Ag vacancy in AgScP2S6 (space group P-31c) was studied in r2SCAN+rVV10 with HSE06 band edges (remark: further charges may be stable), where its charge-state transition level (0/−) referenced to the VBM equals 0.85 eV and its charge-state transition level (0/−) under the CBM equals 2.11 eV.
Li substituting for Be in wurtzite beryllium oxide was studied in r2SCAN with HSE06 band edges (remark: further charges may be stable), where its charge-state transition level (0/−) referenced to the VBM equals 1.85 eV and its charge-state transition level (0/−) under the CBM equals 7.72 eV.
Se on P's site in Ba3SnP3 (space group P21/c) (site 4e at 0.26 0.7 0.87) was studied in r2SCAN+rVV10 with HSE06 band edges, where its charge-state transition level (+/−) referenced to the VBM equals 0.95 eV and its charge-state transition level (+/−) under the CBM equals 0.42 eV.
Within r2SCAN+rVV10 with HSE06 band edges, Zr substituting for La in hexagonal CuLa3SiSe7 (space group P6_3) is found to have a charge-state transition level (+/0) referenced to the VBM of 1.64 eV and a charge-state transition level (+/0) under the CBM of 0.64 eV.
A Zn antisite on the Sr site in tetragonal ZnSrAsF (space group P4/nmm) was studied in hybrid DFT (HSE06), where its charge-state transition level (0/−) referenced to the VBM equals 0.93 eV, its charge-state transition level (0/−) under the CBM equals 0.57 eV, its charge-state transition level (−/2−) referenced to the VBM equals 1.15 eV and its charge-state transition level (−/2−) under the CBM equals 0.35 eV.
Within r2SCAN with HSE06 band edges, a vacant Zn site in triclinic InZn3AgS5 (space group P1) (site 1a at 0.5 0.34 0.01) (remark: further charges may be stable) is found to have a charge-state transition level (2+/0) referenced to the VBM of 0.23 eV, a charge-state transition level (2+/0) under the CBM of 2.17 eV, a charge-state transition level (−/2−) referenced to the VBM of 0.96 eV and a charge-state transition level (−/2−) under the CBM of 1.44 eV.
Al substituting for Mg in tetragonal ZnCdMg2S4 (space group I-42m) was studied in hybrid DFT (HSE06), where its charge-state transition level (+/0) referenced to the VBM equals 3.40 eV and its charge-state transition level (+/0) under the CBM equals 0.06 eV.
N substituting for S in rhombohedral hafnium disulfide (space group R-3m) (site 6c at 0 0 0.21) was studied in r2SCAN+rVV10 with HSE06 band edges (remark: further charges may be stable), where its charge-state transition level (0/−) referenced to the VBM equals 0.09 eV and its charge-state transition level (0/−) under the CBM equals 1.72 eV.
A vacant P site in rhombohedral Ga4CdP4S (space group R3m) (site 3a at 0 0 0.05) was studied in r2SCAN with HSE06 band edges (remark: further charges may be stable), where its charge-state transition level (3+/+) referenced to the VBM equals 0.20 eV, its charge-state transition level (3+/+) under the CBM equals 2.17 eV, its charge-state transition level (+/0) referenced to the VBM equals 1.16 eV, its charge-state transition level (+/0) under the CBM equals 1.20 eV, its charge-state transition level (0/−) referenced to the VBM equals 1.36 eV and its charge-state transition level (0/−) under the CBM equals 1.00 eV.
Within hybrid DFT (HSE06), a native O interstitial in orthorhombic copper(III) oxide (space group Fdd2) (remark: further charges may be stable) is found to have a charge-state transition level (+/0) referenced to the VBM of 0.28 eV and a charge-state transition level (+/0) under the CBM of 1.27 eV.
A vacant Ti site in triclinic TiHf3O8 (space group P-1) was studied in hybrid DFT (HSE06) (remark: further charges may be stable), where its charge-state transition level (+/0) referenced to the VBM equals 0.62 eV, its charge-state transition level (+/0) under the CBM equals 4.04 eV, its charge-state transition level (0/4−) referenced to the VBM equals 2.07 eV and its charge-state transition level (0/4−) under the CBM equals 2.60 eV.
Zr substituting for Y in tetragonal yttrium oxytelluride (space group I4/mmm) was studied in r2SCAN with HSE06 band edges (remark: further charges may be stable), where its charge-state transition level (+/0) referenced to the VBM equals 1.37 eV and its charge-state transition level (+/0) under the CBM equals 0.28 eV.
N substituting for Te in orthorhombic CuYBaTe3 (space group Cmcm) (site 4c at 0 0.93 0.25) was studied in DD-RSH-CAM, where its charge-state transition level (0/−) referenced to the VBM equals 0.02 eV and its charge-state transition level (0/−) under the CBM equals 1.34 eV.
P substituting for Si in triclinic Ag10Si4O13 (space group P-1) (site 2i at 0.07 0.97 0.25) was studied in hybrid DFT (HSE06), where its charge-state transition level (+/0) referenced to the VBM equals 1.58 eV and its charge-state transition level (+/0) under the CBM equals 0.05 eV.
Sn substituting for As in anorpiment (arsenic trisulfide) (site 2i at 0.06 0.14 0.33) was studied in hybrid DFT (HSE06), where its charge-state transition level (+/0) referenced to the VBM equals 0.26 eV, its charge-state transition level (+/0) under the CBM equals 2.37 eV, its charge-state transition level (0/−) referenced to the VBM equals 0.85 eV and its charge-state transition level (0/−) under the CBM equals 1.78 eV.
P substituting for N in zinc-blende aluminum nitride was studied in hybrid DFT (HSE06) (remark: further charges may be stable), where its charge-state transition level (4+/+) referenced to the VBM equals 0.18 eV, its charge-state transition level (4+/+) under the CBM equals 4.37 eV, its charge-state transition level (+/0) referenced to the VBM equals 1.00 eV and its charge-state transition level (+/0) under the CBM equals 3.55 eV.
Se on In's site in In3AsSe6 (space group P-1) (site 2i at 0.35 0.64 0.64) was studied in hybrid DFT (HSE06), where its charge-state transition level (+/−) referenced to the VBM equals 0.75 eV and its charge-state transition level (+/−) under the CBM equals 0.66 eV.
F substituting for O in rhombohedral RbZn2BO3Cl2 (space group R32) was studied in hybrid DFT (HSE06), where its charge-state transition level (+/−) referenced to the VBM equals 4.11 eV and its charge-state transition level (+/−) under the CBM equals 1.50 eV.
Pt substituting for Zr in m-zirconia was studied in hybrid DFT (HSE06), where its charge-state transition level (2−/4−) referenced to the VBM equals 4.57 eV and its charge-state transition level (2−/4−) under the CBM equals 0.69 eV.
Within r2SCAN with HSE06 band edges, Sn substituting for Bi in monoclinic bismuth selenite (space group P2_1/c) (site 4e at 0.33 0.13 0.69) is found to have a charge-state transition level (+/−) referenced to the VBM of 2.44 eV and a charge-state transition level (+/−) under the CBM of 2.34 eV.
Within hybrid DFT (HSE06), S on Hg's site in MgHgS2 (space group P3m1) is found to have a charge-state transition level (2+/+) referenced to the VBM of 0.75 eV, a charge-state transition level (2+/+) under the CBM of 0.97 eV, a charge-state transition level (+/0) referenced to the VBM of 0.91 eV, a charge-state transition level (+/0) under the CBM of 0.82 eV, a charge-state transition level (0/2−) referenced to the VBM of 1.49 eV and a charge-state transition level (0/2−) under the CBM of 0.24 eV.
A vacant Ge site in orthorhombic Ge2ON2 (space group Cmc2_1) was studied in hybrid DFT (HSE06), where its charge-state transition level (2+/+) referenced to the VBM equals 1.17 eV, its charge-state transition level (2+/+) under the CBM equals 3.26 eV, its charge-state transition level (+/0) referenced to the VBM equals 1.78 eV, its charge-state transition level (+/0) under the CBM equals 2.65 eV, its charge-state transition level (0/2−) referenced to the VBM equals 3.43 eV and its charge-state transition level (0/2−) under the CBM equals 1.01 eV.
As vacancy in Ba13Sn8Si6As22 (space group I-42m) (site 8i at 0.17 0.17 0.97) was studied in hybrid DFT (HSE06) (remark: further charges may be stable), where its charge-state transition level (+/−) referenced to the VBM equals 0.87 eV and its charge-state transition level (+/−) under the CBM equals 0.31 eV.
F substituting for O in orthorhombic scandium niobate (space group Pnc2) (site 4c at 0.19 0.21 0.29) was studied in r2SCAN with HSE06 band edges (remark: further charges may be stable), where its charge-state transition level (+/0) referenced to the VBM equals 4.08 eV and its charge-state transition level (+/0) under the CBM equals 0.84 eV.